crystal	case	functional	remark	result
free-standing (10-11) film of 6 cation layers cut from hexagonal (P-3m1) La2O3	indexed with a = 3.9 Å, b = 3.9 Å, c = 6.1 Å, no adsorbates	r²SCAN+rVV10	the same calculation in HSE06 missed its lab check; the k-mesh can miss a band edge	ionization energy from the bulk VBM averaged over both surfaces 2.35 eV
α-Ge	N_Ge	DFT (r2SCAN)	this charge state isn't settled	closest nitrogen–germanium distance, charge state -1 2.11 angstrom; off-center distance of the N dopant, charge state -1 0.02 angstrom
Al(CH3CH(CH2)CH3)2(CH3) adsorbed on Al-terminated γ-TiAl(110)	-	optB88-vdW//rev-vdW-DF2	the same calculation in rev-vdW-DF2 missed its lab check on binding energies	ΔG of adsorption at 200 °C and a pressure of 10 Pa, harmonic adsorbate model 0.33 eV; ΔG of adsorption at 300 °C and a pressure of 10 Pa, harmonic adsorbate model 0.65 eV; ΔG of adsorption at 400 °C and a pressure of 10 Pa, harmonic adsorbate model 0.96 eV
amorphous 5:1:3 indium-gallium-zinc oxide	In atom (bonded to 6 O at 2.16 to 2.37 Å), sample 1, generated by quenching, no defect introduced	HSE06 on r²SCAN geometries	such values missed their lab check, which had only other elements; a learned potential made the glass	¹¹⁵In nuclear quadrupole coupling constant (C_Q) -157 MHz